Formula & Symmetry & Theory & Strongest IR peak position [cm⁻¹] & Band strength A of the most intense IR absorption [km/mol] & sum of IR intensities [km/mol] & Largest ω$_{LO}$ among the polar modes [cm⁻¹] \\
\hline
BiY$_{3}$S$_{6}$ & P2$_{1}$/m & r2SCAN meta-GGA & 162 & 1435 & 6695 & 349 \\
HfLa$_{2}$O$_{5}$ & Pnma & r2SCAN meta-GGA & 303 & 1024 & 7102 & 755 \\
tetragonal FeCaAsF & - & r²SCAN and PBEsol+U & 257 & 520 & 1302 & 417 \\
CuInSiSe4 & I-4 & r²SCAN+rVV10 and r²SCAN & 418 & 590 & 1466 & 432 \\
TaCrPtO$_{6}$ & P4$_{2}$nm & PBEsol+U & 642 & 2203 & 8984 & 819 \\
fresnoite-type TiBa$_{2}$Ge$_{2}$O$_{8}$ & P4bm & r2SCAN meta-GGA & 743 & 1776 & 8785 & 935 \\
Ag$_{5}$YBa$_{2}$S$_{6}$ & C2/m & r2SCAN meta-GGA & 166 & 968 & 4275 & 334 \\
ReNaKH$_{9}$ & Pnma & r2SCAN meta-GGA & 1877 & 1164 & 4206 & 2095 \\
HoAgSe2 & I41md & r2SCAN meta-GGA & 172 & 352 & 1027 & 216 \\
Ruddlesden-Popper Ti$_{3}$Ca$_{4}$O$_{10}$ & - & r2SCAN meta-GGA & 116 & 2847 & 28640 & 801 \\
Bi$_{2}$Mn$_{2}$Ba & I4/mmm & r²SCAN+rVV10 and HSE06 & 157 & 282 & 612 & 189 \\
VCaSb$_{2}$O$_{8}$ & Cmmm & r²SCAN+U and HSE06 & 633 & 3079 & 13517 & 858 \\
YSc$_{3}$B$_{4}$O$_{12}$ & R32 & r2SCAN meta-GGA & 1243 & 10613 & 21634 & 1420 \\
Al$_{2}$CaSrSi$_{2}$N$_{6}$ & P1 & r2SCAN meta-GGA & 724 & 1580 & 13698 & 1043 \\
Ti3O3N2 & Cmcm & r2SCAN meta-GGA & 410 & 7609 & 19634 & 839 \\
AgAsO$_{2}$ & C2 & r2SCAN meta-GGA & 678 & 565 & 2230 & 810 \\
PbBaF$_{6}$ & R$\bar{3}$ & r2SCAN meta-GGA & 457 & 547 & 1580 & 525 \\
AlGa$_{7}$As$_{8}$ & F$\bar{4}$3m & r2SCAN meta-GGA & 262 & 2369 & 3273 & 366 \\
YLa$_{3}$S$_{6}$ & R$\bar{3}$ & r²SCAN+rVV10 and r²SCAN & 204 & 1514 & 5417 & 338 \\
Nd$_{4}$FeOS$_{6}$ & P6$_{3}$mc, no. 186 & r²SCAN and HSE06 & 177 & 1569 & 7465 & 451 \\
NbFeO$_{4}$ & C2/m & r²SCAN+U and HSE06 & 458 & 2230 & 9214 & 1005 \\
Bi$_{6}$GeTe$_{10}$ & R$\bar{3}$m & r²SCAN+rVV10 and r²SCAN & 31 & 5559 & 10350 & 152 \\
SnBi$_{2}$CaO$_{6}$ & R3 & r2SCAN meta-GGA & 287 & 1725 & 9335 & 622 \\
AlCuP$_{2}$S$_{6}$ & R3 & r²SCAN+rVV10 and r²SCAN & 311 & 896 & 3238 & 591 \\
Au$_{3}$LaF$_{12}$ & R$\bar{3}$c & r2SCAN meta-GGA & 581 & 1111 & 3940 & 656 \\
PdAs$_{2}$F$_{12}$ & P$\bar{1}$ & r²SCAN+rVV10 and r²SCAN & 317 & 617 & 3303 & 783 \\
Cr$_{2}$ScBiO$_{6}$ & R3 & r²SCAN+U and HSE06 & 407 & 3017 & 10608 & 707 \\
MgCaBaSbP & Cmc2$_{1}$ & r²SCAN+rVV10 and r²SCAN & 300 & 413 & 2071 & 332 \\
CaAl12Si4O27 & P-3 & r2SCAN meta-GGA & 557 & 5368 & 36529 & 1054 \\
smithsonite (ZnCO3) & R-3c & r2SCAN meta-GGA & 1410 & 3100 & 3910 & 1576 \\
GaPd$_{2}$Ti$_{2}$Sb & I$\bar{4}$2d & r2SCAN meta-GGA & 221 & 783 & 1775 & 272 \\
ZrP2S6 & P42/m & r2SCAN meta-GGA & 602 & 946 & 3230 & 629 \\